Simulation summary

| Formula | Symmetry | Case | Theory | Result | expt. |
|---|---|---|---|---|---|
| NaZnAl | Pnma | - | r2SCAN | shear modulus 29 GPa; Young's modulus 71 GPa | - |
| MnFe2Co3 | P-3m1 | - | r2SCAN | mean ε2 of the transitions between bands from 800 to 2500 nm 30.2; mean absorption of a small sphere in water from 700 to 1350 nm 4.6 μm² per μm³; mean absorption of a small sphere in water from 400 to 700 nm 11.8 μm² per μm³ | - |
| As2S5 | Fdd2 | - | strained cells' levels (r²SCAN, without spin-orbit coupling) | holes' deformation potential 1.4 eV | - |
| Y3InO6 | Ia-3 | - | r2SCAN | bulk modulus 151 GPa | - |
| tetragonal SrSi2 | - | - | r2SCAN | bulk modulus 58 GPa | SrSi2 (SrSi2 type, P4332): bulk modulus = 50.3 GPa |
| CrPS3 | C2/m | - | r²SCAN+rVV10 | volume 19.1 Å³ per atom | - |
| SrMg2P2 | P-3m1 | (10-11) facet | r2SCAN | ionization energy 3.93 eV | - |
| MgCdSn2As4 | I-4 | - | r2SCAN | lattice thermal conductivity in its best direction at 300 K by the Boltzmann equation in r2SCAN 8.49 W/(m K) | - |